* Cs2HfS3 (space group Cmcm): DFT-r2SCAN calculated band gap 2.4 eV
* Sr16Nb7VO24N8 (space group Amm2): G0W0 with spin-orbit coupling calculated band gap 1.8 eV
* W3TeO12 (space group P1): DD-r2SCANH with spin-orbit coupling calculated band gap 3.9 eV
* CuMg2InS4 (space group Pmn21): DFT-HSE06 calculated band gap 2.4 eV
* La5AgSe8 (space group I-4): DFT-HSE06 calculated band gap 2.1 eV
* Nd2Ga2Te (space group R-3m): DFT-HSE06 (remark: 4f levels left out) calculated band gap 0.0 eV
* KLi2SbS4 (space group I-42m): DFT-HSE06 calculated band gap 3.2 eV
* Zr2NiCu (space group P21/m): DFT-r2SCAN calculated band gap 0.0 eV
* GdBiS3 (space group R3c): r2SCAN+rVV10 calculated band gap 2.0 eV
* Ag2In2Se3S (space group C2): an optimally tuned hybrid with spin-orbit coupling calculated band gap 1.4 eV
* PbAc4Se3 (space group I4/mmm): r2SCAN+rVV10 calculated band gap 0.0 eV
* ordered AgIn0.5Al0.5Se2 (space group I-4): DD-r2SCANH with spin-orbit coupling calculated band gap 1.8 eV
* Zr3Pt3Sb4 (space group I-43d): HSEsol calculated band gap 1.1 eV
* AuSc3O6 (space group P-1): DFT-HSE06 calculated band gap 3.6 eV
* TbBiCl6 (space group Amm2): r2SCAN+rVV10 (remark: 4f levels left out) calculated band gap 3.4 eV
* Ge5Te6 (space group C2/m): DFT-HSE06 calculated band gap 0.3 eV